Calculated properties

Crystal & Symmetry & Theory & Remark & ΔH$_{mix}$ relative to CsPbBr$_3$ (Pm-3m) and CsPbCl$_3$ (Pm-3m) [meV per atom] \\
\hline
CsPbBr$_2$Cl & P4/mmm & LDA & doubtful: the cell and its end members may not have kept one structure & 0.974 \\
Cs$_2$Pb$_2$BrCl$_5$ & I4/mmm & MACE-MPA-0+D3(BJ) (machine-learned potential) & doubtful: the cell and its end members may not have kept one structure & 0.958 \\